| formula | symmetry | functional | maximum local spin moment [μ_B] |
|---|---|---|---|
| monoclinic HfVPtS6 | No. 8 | LDA | 0.953 |